Calculated properties

ordered Hf0.5Zr0.5O2 (010) (Pmmn, orthorhombic), 5.4 Å thick film
functional: DFT-PBE
ionisation energy: 4.79 eV